Calculated properties

[r2SCAN+rVV10] Ag2InSnCl8 [#10]: formation energy = -1.05 eV/atom
[r²SCAN] Na2BiCrSe4 [#10]: formation energy = -0.92 eV/atom
[r2SCAN+rVV10] C16H18N2O [#2]: formation energy = -0.10 eV/atom
[r2SCAN+U] Tl2CrF5 [P4/mmm]: formation energy = -2.52 eV/atom